Ag$_8$SF$_6$ in R$\bar{3}$, rhombohedral, (10$\bar{1}$0)-plane biaxial strain: +1.5%, cell clamped out of plane | r²SCAN+rVV10 | calculated band-gap energy 0.29 eV
Al$_2$Se$_5$ in I4/m, tetragonal | DFT-r2SCAN | largest normal-mode wavenumber at the simulation cell's Brillouin-zone center 415.6 cm-1
ordered In$_{0.5}$Ga$_{0.5}$Y$_2$Sb$_3$ in Cm, monoclinic | MACE-MPA-0 (machine-learned potential) | bulk elastic modulus 40 GPa
SnMgZr$_4$ in I422, tetragonal | DFT-r2SCAN | electron-phonon resistivity at 300 K 84.9 μΩ cm
cubic double perovskite NbAlSr$_2$O$_6$, +2% (111) biaxial strain | DFT-PBEsol (remark: without LO-TO splitting) | highest-frequency Γ mode without LO–TO splitting 804 cm-1
ordered In$_2$CS$_{0.5}$Se$_{0.5}$ in I$\bar{4}$, tetragonal | PET-OMAD-S (machine-learned potential) | lowest optical phonon frequency at Γ (imaginary shown as negative) 63.15 cm-1
InMg$_2$NaSeS$_3$ in Cm, monoclinic | DFT-PBEsol | longitudinal wave velocity of the polycrystalline aggregate 4.527 km s⁻¹ | shear sound speed (polycrystalline) 2.042 km s⁻¹ | elastic-constant Debye temperature T$_D$ 233.8 K
ordered Mg$_{0.6}$Hg$_{0.4}$Te in R3m, rhombohedral, P = 2 GPa | DFT-r2SCAN | lowest optical phonon frequency at Γ (imaginary shown as negative) 15.14 cm-1
CoFe$_2$ in P$\bar{3}$m1, trigonal | DFT-r2SCAN | mean atomic volume 11.4 A^3/atom
Co2HfSi2 in I4/mmm, +2% biaxial strain in the (110) plane, other dimensions held | DFT-PBEsol | calculated band-gap energy 0.00 eV
CdZn2SSe2 in I-4m2 | PET-OMAD-S (machine-learned potential) | G$_H$ 24.17 GPa | Young's modulus (Voigt–Reuss–Hill average) 64.21 GPa | second-order elastic constant C$_{11}$ 101.3 GPa | second-order elastic constant C$_{12}$ 31.55 GPa | second-order elastic constant C$_{13}$ 52.48 GPa | second-order elastic constant C$_{33}$ 85.68 GPa
HfAg in P4/nmm | DFT (LDA) | electronic density of states near the Fermi level (within about 0.2 eV) 0.495 states/eV per atom | Fermi velocity averaged over the Fermi surface 5.044 10⁵ m/s
MgGeF$_6$ in Fm$\bar{3}$m, cubic | SOGGA | G$_H$ 44.58 GPa | Young's modulus (Voigt–Reuss–Hill average) 113.9 GPa | second-order elastic constant C$_{11}$ 206.3 GPa | second-order elastic constant C$_{12}$ 24.74 GPa | second-order elastic constant C$_{44}$ 26.49 GPa
Ni7Ge in Fm-3m | MS-B86bl | mean atomic volume 10.8 A^3/atom
Ru2Cu in R32 | optB88-vdW | electronic density of states near the Fermi level (within about 0.2 eV) 1.356 states/eV per atom
AlScBi$_2$O$_6$ in R$\bar{3}$, rhombohedral | DFT-r2SCAN | mean atomic volume 12.2 A^3/atom